Computed values

## Ge(100)-(2×1), with one H on each dimer atom, etch step (*Ge)2(*GeH)Ge• + Cl2(g) → (*Ge)2(*GeH)GeCl + Cl(g) (the dangling bond taking Cl from Cl2), 1.28 nm² cell
RPBE//r²SCAN+rVV10 results
remark: not checked against measurements; other bonds change too
desorption energy of the gas-phase product: 1.37 eV

## Si(100)-(2×1), with one H on each dimer atom, etch step (*Si)SiBr3 + Br(g) → *Si• + SiBr4(g) (Br• breaking the last Si-Si back bond; once the site has reacted with 2 HBr), 1.18 nm² cell
rev-vdW-DF2//r²SCAN+rVV10 results
remark: not checked against measurements; the path was followed in a higher electronic state
product desorption energy: 0.42 eV

## (101) surface of α-cristobalite SiO2 with 4.9 Q³ silanols per nm², reaction O-SiH(NMe2)2* + NH3 → O-Si(NH2)(NMe2)2* + H2 (co-reactant's ligand exchange; following O-H* + SiH(NMe2)3 → O-SiH(NMe2)2* + HNMe2; the grafted Si is bonded to one O of the surface), simulation cell of area 1.63 nm²
HSE06-D3(BJ)//r²SCAN+rVV10 with a ωB97M-V cluster correction results
remark: not checked against measurements; includes a rearrangement after desorption
desorption energy of the gas-phase product: -0.39 eV

## hydroxylated monoclinic HfO2(-111), with 2.3 terminal OH and 2.3 bridging OH per nm², reaction O-Ta(NMe2)4* + H2O → O-Ta(NMe2)3(OH)* + HNMe2 (co-reactant's ligand exchange; following O-H* + Ta(NMe2)5 → O-Ta(NMe2)4* + HNMe2; the grafted Ta is bonded to one O and one OH of the surface), 1.31 nm² cell
ωB97M-V//r²SCAN+rVV10 results
remark: not checked against measurements; includes a rearrangement after desorption
desorption energy of the gaseous product: -0.70 eV